Simulation summary

At the ωB97X-D3(BJ) level, the gas-phase reaction MoOCl4 + Si(OH)2(OSiH3)2 → MoO(OSi(OH)(OSiH3)2)Cl3 + HCl (second reactant: a molecular model of a geminal silanol; surface modeled: silica) shows a singlet TS entropy relative to isolated reactants (T = 298 K, p = 1 bar) of -210.2 J/(mol K) and a ZPE contribution to ΔH‡ relative to the separated reactants on the singlet surface of -7.5 kJ mol⁻¹.
According to ωB97X-D3(BJ), the homogeneous gas reaction SiH4 + GeH2 → GeH3SiH3 (bond insertion) has a singlet TS entropy relative to isolated reactants (T = 298 K, p = 1 bar) of -125.9 J/(mol K) and a ZPE contribution to ΔH‡ relative to the separated reactants on the singlet surface of 9.4 kJ mol⁻¹.
According to ωB97X-D3(BJ), the homogeneous gas reaction IrCl3 + H → IrCl2 + HCl (abstraction by H) has an activation entropy at 298 K and 1 bar (from separated reactants, quartet path) of -96.8 J/(mol K) and a zero-point contribution to the activation enthalpy (from separated reactants, quartet path) of 12.9 kJ/mol.
At the ωB97X-D3(BJ) level, the gas-phase oxidative addition Pt(CH2CHCH2)2 + HI → PtH(CH2CHCH2)2I shows a singlet TS entropy relative to isolated reactants (T = 298 K, p = 1 bar) of -141.3 J/(mol K) and a ZPE contribution to ΔH‡ relative to the separated reactants on the singlet surface of 5.0 kJ mol⁻¹.
According to ωB97X-D3(BJ), the gas-phase ligand exchange SiBr4 + SiH2Cl2 → SiBr3Cl + SiH2BrCl has a singlet TS entropy relative to isolated reactants (T = 298 K, p = 1 bar) of -156.6 J/(mol K) and a ZPE contribution to ΔH‡ relative to the separated reactants on the singlet surface of 0.8 kJ mol⁻¹.
According to ωB97X-D3(BJ), the gas-phase ligand exchange WF6 + SiH2Cl2 → WHF5 + SiHCl2F has a singlet TS entropy relative to isolated reactants (T = 298 K, p = 1 bar) of -162.2 J/(mol K) and a ZPE contribution to ΔH‡ relative to the separated reactants on the singlet surface of 6.9 kJ mol⁻¹.
At the ωB97X-D3(BJ) level, the gas-phase reaction HfCp2Cl2 + cyclo[NHSiH2NHSiH2] → Hf(cyclo[NSiH2NHSiH2])CpCl2 + CpH (second reactant: a molecular model of a silazane ring of two Si; surface modeled: silicon nitride) (remark: a structure keeps a stray imaginary mode) shows a singlet TS entropy relative to isolated reactants (T = 298 K, p = 1 bar) of -185.3 J/(mol K) and a ZPE contribution to ΔH‡ relative to the separated reactants on the singlet surface of -9.0 kJ mol⁻¹.
At the ωB97X-D3(BJ) level, the gas-phase reaction Hf(CH3O)(MeCp)2(CH3) + SiH(NH2)3 → HfH(CH3O)(MeCp)2 + Si(CH3)(NH2)3 (second reactant: a molecular model of a hydride on nitride; surface modeled: silicon nitride) shows a singlet TS entropy relative to isolated reactants (T = 298 K, p = 1 bar) of -213.4 J/(mol K) and a ZPE contribution to ΔH‡ relative to the separated reactants on the singlet surface of 11.3 kJ mol⁻¹.
According to ωB97X-D3(BJ), the gas-phase reaction RuO4 + Si(NH2)(OSiH3)3 → RuO3(NHSi(OSiH3)3)(OH) (second reactant: a molecular model of an amino group on oxide; surface modeled: silicon oxynitride) (remark: spin-contaminated) has a singlet TS entropy relative to isolated reactants (T = 298 K, p = 1 bar) of -181.4 J/(mol K) and a ZPE contribution to ΔH‡ relative to the separated reactants on the singlet surface of -8.3 kJ mol⁻¹.
According to ωB97X-D3(BJ), gas-phase abstraction from WO2Cl2 by SiH3 to form WO2Cl and SiH3Cl has an activation entropy at 298 K and 1 bar relative to the separated reactants on the doublet surface of -147.0 J/(mol K) and a ΔZPVE from the separated reactants to the doublet TS of 9.1 kJ mol⁻¹.
At the ωB97X-D3(BJ) level, the gas-phase reaction Si(CH3)2(N(CH3)2)2 + SiF(OH)(OSiH3)2 → Si(CH3)2(N(CH3)2)(OSiF(OSiH3)2) + HN(CH3)2 (second reactant: a molecular model of a silanol beside a fluoride; surface modeled: silica) shows a singlet TS entropy relative to isolated reactants (T = 298 K, p = 1 bar) of -246.1 J/(mol K) and a ZPE contribution to ΔH‡ relative to the separated reactants on the singlet surface of 17.8 kJ mol⁻¹.
At the ωB97X-D3(BJ) level, the gas-phase formation of MoO2(CH3)Br and Al(CH3)2Br from MoO2Br2 and Al(CH3)3 via ligand exchange shows a singlet TS entropy relative to isolated reactants (T = 298 K, p = 1 bar) of -186.8 J/(mol K) and a ZPE contribution to ΔH‡ relative to the separated reactants on the singlet surface of 5.6 kJ mol⁻¹.
According to ωB97X-D3(BJ), the protolytic elimination of HCl from BCl3 + CH3OH to form BCl2OCH3 in the gas phase has a singlet TS entropy relative to isolated reactants (T = 298 K, p = 1 bar) of -154.8 J/(mol K) and a ZPE contribution to ΔH‡ relative to the separated reactants on the singlet surface of -5.5 kJ mol⁻¹.
At the ωB97X-D3(BJ) level, the gas-phase ligand exchange SiH3N(CH3)2 + SiH3N(CH3)2 → SiH2(N(CH3)2)2 + SiH4 shows a singlet TS entropy relative to isolated reactants (T = 298 K, p = 1 bar) of -202.4 J/(mol K) and a ZPE contribution to ΔH‡ relative to the separated reactants on the singlet surface of 9.5 kJ mol⁻¹.
According to ωB97X-D3(BJ), the gas-phase formation of MoHF5 and SiF(CH3)3 from MoF6 and SiH(CH3)3 via ligand exchange has a singlet TS entropy relative to isolated reactants (T = 298 K, p = 1 bar) of -163.2 J/(mol K) and a ZPE contribution to ΔH‡ relative to the separated reactants on the singlet surface of 7.3 kJ mol⁻¹.
According to ωB97X-D3(BJ), the gas-phase formation of WH(O)Cl3 and SiCl(CH3)3 from WOCl4 and SiH(CH3)3 via ligand exchange has a singlet TS entropy relative to isolated reactants (T = 298 K, p = 1 bar) of -171.6 J/(mol K) and a ZPE contribution to ΔH‡ relative to the separated reactants on the singlet surface of 4.4 kJ mol⁻¹.
According to ωB97X-D3(BJ), the gas-phase formation of MoO2BrI and SiH2BrI from MoO2Br2 and SiH2I2 via ligand exchange has a singlet TS entropy relative to isolated reactants (T = 298 K, p = 1 bar) of -184.0 J/(mol K) and a ZPE contribution to ΔH‡ relative to the separated reactants on the singlet surface of 2.5 kJ mol⁻¹.
According to ωB97X-D3(BJ), the gas-phase reaction MoCl5 + SiH(OSiH3)3 → MoHCl4 + SiCl(OSiH3)3 (second reactant: a molecular model of a hydride; surface modeled: silica) has an activation entropy at 298 K and 1 bar relative to the separated reactants on the doublet surface of -206.8 J/(mol K) and a ΔZPVE from the separated reactants to the doublet TS of 4.3 kJ mol⁻¹.
At the ωB97X-D3(BJ) level, the gas-phase addition reaction of VOCl3 with N2H4 giving V(NH2NH)(OH)Cl3 shows a singlet TS entropy relative to isolated reactants (T = 298 K, p = 1 bar) of -178.8 J/(mol K) and a ZPE contribution to ΔH‡ relative to the separated reactants on the singlet surface of -4.8 kJ mol⁻¹.
At the ωB97X-D3(BJ) level, the gas-phase formation of SiCl3CH2CH3 and Zn(C2H5)Cl from SiCl4 and Zn(C2H5)2 via ligand exchange shows a singlet TS entropy relative to isolated reactants (T = 298 K, p = 1 bar) of -176.0 J/(mol K) and a ZPE contribution to ΔH‡ relative to the separated reactants on the singlet surface of 3.1 kJ mol⁻¹.
At the ωB97X-D3(BJ) level, the gas-phase silylation MoOCl3 + SiHCl3 → MoO(SiCl3)Cl2 + HCl shows an activation entropy at 298 K and 1 bar relative to the separated reactants on the doublet surface of -180.5 J/(mol K) and a ΔZPVE from the separated reactants to the doublet TS of -5.7 kJ mol⁻¹.
At the ωB97X-D3(BJ) level, the gas-phase protolysis Ni(CH2CHCH2)Cp + HI → NiCpI + CH3CHCH2 shows a ΔS‡ for the triplet channel referenced to the isolated reactants (T = 298 K, p = 1 bar) of -98.7 J/(mol K) and a change in zero-point energy on going from the free reactants to the triplet transition state of -4.5 kJ mol⁻¹.
According to ωB97X-D3(BJ), the gas-phase abstraction Ni(acac)2 + OH → Ni(CH3C(O)CHC(CH2)O)(acac) + H2O (acac: acetylacetonate) (remark: a ground state's spin is unsure) has an activation entropy at 298 K and 1 bar (from separated reactants, quartet path) of -155.7 J/(mol K) and a zero-point contribution to the activation enthalpy (from separated reactants, quartet path) of -4.4 kJ/mol.
At the ωB97X-D3(BJ) level, the reaction GeH4(g) + SiH4(g) → GeH3SiH3(g) + H2(g) shows a singlet TS entropy relative to isolated reactants (T = 298 K, p = 1 bar) of -101.1 J/(mol K) and a ZPE contribution to ΔH‡ relative to the separated reactants on the singlet surface of 0.2 kJ mol⁻¹.
According to ωB97X-D3(BJ), the gas-phase abstraction Rh(acac)(cod) + H → Rh(cyclo[CH2CH2CHCHCH2CHCHCH])(acac) + H2 (acac: acetylacetonate, cod: 1,5-cyclooctadiene) has an activation entropy at 298 K and 1 bar relative to the separated reactants on the doublet surface of -90.2 J/(mol K) and a ΔZPVE from the separated reactants to the doublet TS of -6.9 kJ mol⁻¹.
According to ωB97X-D3(BJ), the gas-phase protolysis WH2Cp2 + HI → WH2CpI + CpH has a singlet TS entropy relative to isolated reactants (T = 298 K, p = 1 bar) of -139.8 J/(mol K) and a ZPE contribution to ΔH‡ relative to the separated reactants on the singlet surface of 15.5 kJ mol⁻¹.
According to ωB97X-D3(BJ), the homogeneous gas reaction TaBr5 + H → TaBr4 + HBr (abstraction by H) has an activation entropy at 298 K and 1 bar relative to the separated reactants on the doublet surface of -80.3 J/(mol K) and a ΔZPVE from the separated reactants to the doublet TS of 3.2 kJ mol⁻¹.
According to ωB97X-D3(BJ), the homogeneous gas reaction Si2H6 + H → SiH3SiH2 + H2 (abstraction by H) has an activation entropy at 298 K and 1 bar relative to the separated reactants on the doublet surface of -73.0 J/(mol K) and a ΔZPVE from the separated reactants to the doublet TS of -2.8 kJ mol⁻¹.
At the ωB97X-D3(BJ) level, the gas-phase reaction MoH2Cp2 + cyclo[OSiH2OSiH2] → MoH(OSiH2OSiH3)Cp2 (second reactant: a molecular model of a siloxane ring of two Si; surface modeled: silica) shows a singlet TS entropy relative to isolated reactants (T = 298 K, p = 1 bar) of -153.0 J/(mol K) and a ZPE contribution to ΔH‡ relative to the separated reactants on the singlet surface of 0.9 kJ mol⁻¹.
According to ωB97X-D3(BJ), the gas-phase ligand exchange Ru(C2H5)Cp(CO)2 + Si2H6 → RuHCp(CO)2 + CH3CH2SiH2SiH3 has a singlet TS entropy relative to isolated reactants (T = 298 K, p = 1 bar) of -175.2 J/(mol K) and a ZPE contribution to ΔH‡ relative to the separated reactants on the singlet surface of 2.4 kJ mol⁻¹.
According to ωB97X-D3(BJ), the protolytic elimination of CH4 from SiH3CH3 + HCl to form SiH3Cl in the gas phase has a singlet TS entropy relative to isolated reactants (T = 298 K, p = 1 bar) of -136.0 J/(mol K) and a ZPE contribution to ΔH‡ relative to the separated reactants on the singlet surface of 6.6 kJ mol⁻¹.
At the ωB97X-D3(BJ) level, the homogeneous gas reaction SiH2I2 + H → SiHI2 + H2 (abstraction by H) shows an activation entropy at 298 K and 1 bar relative to the separated reactants on the doublet surface of -80.1 J/(mol K) and a ΔZPVE from the separated reactants to the doublet TS of -2.9 kJ mol⁻¹.